Computed values

## spinel Al$_{2}$CdS$_{4}$
r²SCAN results
minimum aluminum–sulfur bond distance d$_{min}$: 2.44 Å
minimum cadmium–sulfur bond distance d$_{min}$: 2.49 Å